We ran r2SCAN+U on TaMnO₄ (space group P1̄) and found that its net moment is 0.0 μB per atom.
We ran DFT (r2SCAN) on Ga₂Ni₉V (space group P4/mmm) and found that its mean Bader basin volume (V) is 9.0 Å³, its mean Bader basin volume (Ni) is 11.2 Å³ and its mean Bader basin volume (Ga) is 11.0 Å³.
When AgPtMgSc (space group F4̄3m) is calculated with DFT (r2SCAN), the mean Bader basin volume (Sc) is 10.6 Å³, the mean Bader basin volume (Mg) is 5.8 Å³, the mean Bader basin volume (Pt) is 30.6 Å³ and the mean Bader basin volume (Ag) is 23.4 Å³.
When Ni5RuPt6 (space group Immm) is calculated with DFT (r2SCAN), the nearest neighbours (Ni–Pt) is 2.61 Å and the nearest neighbours (Ni–Ru) is 2.67 Å.
When C₁₆H₁₃N₃O₄ (space group P1̄) is calculated with hybrid DFT (HSE06), the calculated band gap is 2.6 eV.
When Pt₃La₂Si₅ (space group Ibam) is calculated with DFT (r2SCAN), the interband ε2 (3 eV) is 16 and the interband ε2 (5 eV) is 9.3.
When ZrBi (space group P4/nmm) is calculated with r2SCAN+rVV10, the field gradient Vzz (Zr) is 4.61 ×10²¹ V/m², the field gradient's asymmetry (Zr) is 0.00, the quadrupole coupling size (Zr) is 19.6 MHz, the highest NQR line (Zr) is 5.88 MHz, the field gradient Vzz (Bi) is 0.06 ×10²¹ V/m² and the field gradient's asymmetry (Bi) is 0.00.
When Y8CSe3S3 (space group R-3m) is calculated with DFT (r2SCAN), the mean Bader charge (Y) is 1.60 e, the mean Bader charge (C) is -2.46 e, the mean Bader charge (Se) is -1.64 e and the mean Bader charge (S) is -1.82 e.
We ran r2SCAN+rVV10 on AuSe2Br (space group Cm) and found that its plasma frequency is 0.58 eV, its rms Fermi velocity is 2.70 ×10⁵ m/s, its resistivity times mean free path is 460 ×10⁻¹⁶ Ω m², its lowest plasma frequency is 0.24 eV, its highest plasma frequency is 0.75 eV and its resistivity times mean free path along best axis is 328 ×10⁻¹⁶ Ω m².
We ran r2SCAN+U on CoFeO₄B warwickite (space group Pnma) and found that its site moments (Co) is -2.57 μB and its site moments (Fe) is 3.99 μB.
When C₂₆H₄₂Cl₄N₄O (space group P1) is calculated with DFT (r2SCAN), the r2SCAN gap without the coupling is 3.11 eV.
When PaNa₂Po₃ (space group C2/m) is calculated with r2SCAN+rVV10, the calculated least direct gap is 0.93 eV and the calculated band gap with spin-orbit coupling is 0.70 eV.